Compound	Symmetry	Case	Method	Remark	Result	measured
Si<sub>7</sub>C	P-43m, #215	neutral Si-on-C antisite, Si-rich limit, 32-atom supercell	PET-OMAD-S (machine-learned potential)	-	defect formation enthalpy ΔH<sub>f</sub> -0.06 eV	-
TeSe<sub>11</sub>	C2, #5	-	PBE+D3(BJ)	-	mass density 5.520 g/cm^3; average nearest-neighbor distance ⟨d<sub>NN</sub>⟩ 2.462 angstrom; a-axis lattice constant 14.18 angstrom; unit-cell parameter b 8.129 angstrom; length of lattice vector c 5.200 angstrom; β angle of the conventional unit cell 90.29 degrees	-
rutile GeO<sub>2</sub>	P4<sub>2</sub>/mnm, #136	neutral vacancy on the Ge sublattice, O-rich limit, 24-atom supercell	PBEsol+D3(BJ)	doubtful: it includes the strain energy of another functional's geometry	defect formation enthalpy ΔH<sub>f</sub> 6.70 eV	-
In	Fm-3m	(001) surface, 16.8 Å film	PW91	-	calculated energy band gap 0.00 eV	bulk In (phase not stated): band gap = 0 eV (a metal, no gap)
Mn<sub>2</sub>Cu<sub>3</sub>	C2/m, #12	(100) surface plane, slab thickness = 3.7 Å	GGA-PBEsol	-	E<sub>surf</sub> 1.94 J m⁻²	-
SnCuPF	P4/mmm, #123	neutral vacancy on the P sublattice, supercell size: 32 atoms, reference: pure elements	GGA-PBEsol	doubtful: it includes the strain energy of another functional's geometry	defect formation enthalpy ΔH<sub>f</sub> 1.24 eV	-
chalcopyrite CuAlTe<sub>2</sub>	-	(110) surface plane, slab thickness = 8.6 Å	PBE+D3(BJ)	-	calculated energy band gap 0.99 eV	bulk CuAlTe2 (I-42d): band gap = 2.06 eV (approximate)
TiMoN2	P-3m1	(10-10) surface, 9.8 Å film	r²SCAN	-	density of states within about 0.2 eV of the Fermi energy 0.410 states/eV per atom	-
anti-CdI2-type Ta<sub>2</sub>C	-	(10-10) surface plane, slab thickness = 13.4 Å	GGA-PBEsol	-	WF 3.72 eV	-
NiSi2	Fm-3m	Co substituting for Ni, 25% Co	r²SCAN	doubtful	density of states within about 0.4 eV of the Fermi energy 0.139 states/eV per atom	-
B2 CoAl	-	(110) surface plane, slab thickness = 12.0 Å	DFT-LDA	-	WF 5.10 eV	-
SnSSe	C2/m, #12	two-dimensional crystal, layer count 2	r2SCAN+rVV10	-	E<sub>vac</sub> − E<sub>CBM</sub> 5.31 eV	-
B2 PdMn	Pm-3m	-	GGA-PBEsol	-	density of states within about 0.4 eV of the Fermi energy 0.568 states/eV per atom; spin polarization near the Fermi level -44.70 %; highest spin moment of any atom 3.879 μB; ħω_p (directional average) 6.588 eV; orientation-averaged ρλ product 8.123 10⁻¹⁶ Ω m²	PdMn (CuAuI type, P4/mmm): ordered moment = 4.4 μB (for Mn, 298 K, neutron diffraction)
K<sub>2</sub>Te	Fm-3m, #225	(111) surface plane, slab thickness = 19.0 Å	PET-OMAD-S+D3(BJ) (machine-learned potential)	-	E<sub>surf</sub> 0.28 J m⁻²	-
TiSSe	P6<sub>3</sub>mc, #186	-	PBE+D3(BJ)	-	atomic volume 19.7 A^3/atom	-
Pd<sub>2</sub>Au<sub>3</sub>	C2/m, #12	(100) surface plane, slab thickness = 8.1 Å	rev-vdW-DF2	doubtful: it includes the strain energy of another functional's geometry	E<sub>surf</sub> 1.61 J m⁻²	-
WMoTe<sub>4</sub>	Pmmn, #59	two-dimensional crystal, 1-layer-thick film	rVV10	-	E<sub>vac</sub> − E<sub>VBM</sub> 4.92 eV	-
Pt<sub>2</sub>GeCO<sub>2</sub>	Pc, #7	(010) surface plane, slab thickness = 5.4 Å	GGA-PBEsol	-	average nearest-neighbor distance ⟨d<sub>NN</sub>⟩ 1.676 angstrom; film thickness measured between the outermost atomic centers 6.220 angstrom; minimum distance between any two atoms 1.187 angstrom	-
LaN	Fm-3m, #225	-	DFT-LDA	-	ω<sub>max</sub>(Γ) of the simulation cell 200.4 cm^-1	-
Sn3Ge4Si5	P3m1	neutral Si vacancy (site 4 of 5), 36-atom cell	RPBE	-	calculated HOMO-LUMO gap 0.000 eV	-
ZrSnS4	Imma	-	GGA-PBE	-	calculated energy band gap 0.15 eV	-
Ge4Si3C	P3m1	-	PBE+rVV10L	doubtful: it includes the strain energy of another functional's geometry	ΔH<sub>f</sub> 0.34 eV/atom	-
CoB	Pnma, #62	(010) surface plane, slab thickness = 7.6 Å	GGA-PBEsol	-	E<sub>surf</sub> 3.48 J m⁻²	-
LaTeCl	Pnma, #62	neutral vacancy on the Cl sublattice, supercell size: 24 atoms, reference: pure elements	SevenNet-l3i5 (machine-learned potential)	-	defect formation enthalpy ΔH<sub>f</sub> 2.79 eV	-